First-principles data

crystal	space group	theory	ΔH_f [eV/atom]	measured
AlFe3C	R-3m	DFT-r2SCAN	-0.03	-
Al2Ti3O	P4132	DFT-r2SCAN	-1.28	-
KAgF4	I4/mcm	DFT-r2SCAN	-1.93	-
PbZrO4	P21212	r2SCANh	-2.32	-
InNi2Ti2	P42/mnm	r2SCAN+rVV10	-0.45	-
Li2ZrN2	P-3m1	DFT-r2SCAN	-1.31	-
Sc2Se3 (scandium(III) selenide)	Fddd	r2SCAN+rVV10	-1.98	-
ZrKS2F	P21/m	r2SCAN+rVV10	-2.39	-
beta-germanium monotelluride	-	r2SCAN+rVV10	-0.02	GeTe (R3m): formation enthalpy -33.5 kJ/mol
Hg2MgSe3	Imm2	r2SCAN+rVV10	-0.62	-
Li2B12H12	Fm-3	DFT-r2SCAN	-0.30	-
TcWLi2O6	R3	r2SCAN+U	-2.15	-
NdMnSi2	Cmcm	DFT-r2SCAN	-0.65	-
Zr3S	P42/n	DFT-r2SCAN	-0.90	-
Mn2ReB	Cmcm	DFT-r2SCAN	-0.25	-
β′-Mg9Si5	-	DFT-r2SCAN	-0.13	-